Calculated properties

Calculations on MgZr [P4/nmm] with DFT (r2SCAN) yield a nearest neighbours (Mg–Mg) of 3.08 Å and a nearest neighbours (Zr–Zr) of 3.08 Å. With DFT (r2SCAN), we obtain for Sc4Cr2Si3C3 [C2/c] a nearest neighbours (Cr–C) of 2.02 Å, a nearest neighbours (Sc–C) of 2.24 Å and a nearest neighbours (Si–Si) of 2.41 Å. With DFT (r2SCAN), we obtain for HfZrSi2 [Pmn21] a nearest neighbours (Si–Si) of 2.46 Å, a nearest neighbours (Hf–Si) of 2.71 Å and a nearest neighbours (Zr–Si) of 2.73 Å. Calculations on BaHgPdF6 [C2] with DFT (r2SCAN) yield a nearest neighbours (Pd–F) of 1.94 Å, a nearest neighbours (Hg–F) of 2.08 Å and a nearest neighbours (Ba–F) of 2.65 Å. Calculations on Nb2CrSi2 [P4/mbm] with DFT (r2SCAN) yield a nearest neighbours (Si–Si) of 2.38 Å, a nearest neighbours (Cr–Si) of 2.55 Å and a nearest neighbours (Nb–Si) of 2.56 Å. Calculations on Ta5NbW4 [P4/mmm] with DFT (r2SCAN) yield a nearest neighbours (Ta–W) of 2.78 Å and a nearest neighbours (Ta–Nb) of 2.86 Å. With DFT (r2SCAN), we obtain for CaTc2F11 [I4/mcm] a nearest neighbours (Tc–F) of 1.81 Å and a nearest neighbours (Ca–F) of 2.39 Å. With DFT (r2SCAN), we obtain for V2MnGa [Immm] a nearest neighbours (V–Mn) of 2.58 Å and a nearest neighbours (Mn–Ga) of 2.61 Å. Calculations on Sc2MgRuC [P4/mmm] with DFT (r2SCAN) yield a nearest neighbours (Ru–C) of 1.96 Å, a nearest neighbours (Sc–C) of 2.31 Å and a nearest neighbours (Sc–Mg) of 3.03 Å. With DFT (r2SCAN), we obtain for Cs3Ac(PO4)2 [P21/m] a nearest neighbours (P–O) of 1.53 Å, a nearest neighbours (Ac–O) of 2.50 Å and a nearest neighbours (Cs–O) of 2.99 Å. With DFT (r2SCAN), we obtain for Sc4NiPd2Ag [R-3m] a nearest neighbours (Sc–Ni) of 2.72 Å, a nearest neighbours (Sc–Pd) of 2.76 Å and a nearest neighbours (Sc–Ag) of 2.90 Å. Calculations on Ni3BAs [C2/m] with DFT (r2SCAN) yield a nearest neighbours (B–B) of 1.90 Å, a nearest neighbours (Ni–B) of 2.03 Å and a nearest neighbours (Ni–As) of 2.30 Å. Calculations on RbSrCo2Br8 [P-1] with r2SCAN+U+rVV10 yield a nearest neighbours (Co–Br) of 2.39 Å, a nearest neighbours (Sr–Br) of 3.02 Å and a nearest neighbours (Rb–Br) of 3.54 Å. Calculations on Ag2NCl3 [C2/m] with r2SCAN+rVV10 yield a nearest neighbours (N–N) of 1.09 Å and a nearest neighbours (Ag–Cl) of 2.47 Å. With r2SCAN+rVV10, we obtain for NaInNpBr6 [P-31c] a nearest neighbours (Np–Br) of 2.77 Å, a nearest neighbours (Na–Br) of 2.93 Å and a nearest neighbours (In–Br) of 3.19 Å. Calculations on Ta2NiTeSe4 [Cmcm] with r2SCAN+rVV10 yield a nearest neighbours (Ni–Se) of 2.33 Å, a nearest neighbours (Ni–Te) of 2.51 Å and a nearest neighbours (Ta–Se) of 2.55 Å. With DFT (r2SCAN), we obtain for PrPm2N3 [P-3m1] a nearest neighbours (Pm–N) of 2.56 Å and a nearest neighbours (Pr–N) of 2.59 Å. Calculations on Sc2Ta4Al3C3 [C2/c] with DFT (r2SCAN) yield a nearest neighbours (Ta–C) of 2.14 Å, a nearest neighbours (Sc–C) of 2.32 Å and a nearest neighbours (Al–Al) of 2.76 Å. With DFT (r2SCAN), we obtain for LiBaScF6 [P-31c] a nearest neighbours (Sc–F) of 2.02 Å, a nearest neighbours (Li–F) of 2.04 Å and a nearest neighbours (Ba–F) of 2.62 Å. With DFT (r2SCAN), we obtain for Cr2Ni9Zn [P4/mmm] a nearest neighbours (Cr–Ni) of 2.48 Å, a nearest neighbours (Ni–Ni) of 2.49 Å and a nearest neighbours (Ni–Zn) of 2.49 Å. Calculations on LaNb2Al4 [I4/mmm] with DFT (r2SCAN) yield a nearest neighbours (Al–Al) of 2.71 Å, a nearest neighbours (Nb–Nb) of 2.73 Å and a nearest neighbours (La–Al) of 3.07 Å. With DFT (r2SCAN), we obtain for YNi2Al3 [P6/mmm] a nearest neighbours (Ni–Al) of 2.49 Å and a nearest neighbours (Y–Ni) of 3.02 Å. With DFT (r2SCAN), we obtain for NiCuAu6 [I4/mmm] a nearest neighbours (Cu–Au) of 2.64 Å, a nearest neighbours (Ni–Au) of 2.64 Å and a nearest neighbours (Au–Au) of 2.90 Å. With r2SCAN+rVV10, we obtain for C12H12BIN2O3 [P-1] a nearest neighbours (H–O) of 0.97 Å, a nearest neighbours (H–N) of 1.02 Å, a nearest neighbours (C–H) of 1.08 Å, a nearest neighbours (C–O) of 1.25 Å, a nearest neighbours (C–N) of 1.33 Å and a nearest neighbours (B–O) of 1.36 Å. With DFT (r2SCAN), we obtain for Zr6ZnIn5 [Cmmm] a nearest neighbours (Zr–In) of 3.03 Å, a nearest neighbours (Zr–Zn) of 3.06 Å and a nearest neighbours (In–In) of 3.12 Å. With DFT (r2SCAN), we obtain for Ca3SiH2 [Cmcm] a nearest neighbours (Ca–H) of 2.21 Å and a nearest neighbours (Ca–Si) of 3.16 Å. With DFT (r2SCAN), we obtain for NbCuZnGa [Pmmm] a nearest neighbours (Cu–Zn) of 2.70 Å and a nearest neighbours (Nb–Ga) of 2.70 Å. With DFT (r2SCAN), we obtain for CuGa3Cr8Se16 [P-4m2] a nearest neighbours (Cu–Se) of 2.43 Å, a nearest neighbours (Ga–Se) of 2.45 Å and a nearest neighbours (Cr–Se) of 2.52 Å. Calculations on P4O7Se [P-1] with r2SCAN+rVV10 yield a nearest neighbours (P–O) of 1.45 Å and a nearest neighbours (P–Se) of 2.03 Å. Calculations on YMgGa3 [I-4m2] with DFT (r2SCAN) yield a nearest neighbours (Ga–Ga) of 2.42 Å, a nearest neighbours (Mg–Ga) of 2.65 Å and a nearest neighbours (Y–Ga) of 3.18 Å. With DFT (r2SCAN), we obtain for Tl3ScCr2Se6 [C2/m] a nearest neighbours (Cr–Se) of 2.58 Å, a nearest neighbours (Sc–Se) of 2.70 Å and a nearest neighbours (Tl–Se) of 3.23 Å. With r2SCAN+U+rVV10, we obtain for NH4Ti(C2O4)2·2H2O [P6422] a nearest neighbours (H–O) of 0.97 Å, a nearest neighbours (N–H) of 1.03 Å, a nearest neighbours (C–O) of 1.25 Å and a nearest neighbours (Ti–O) of 2.11 Å.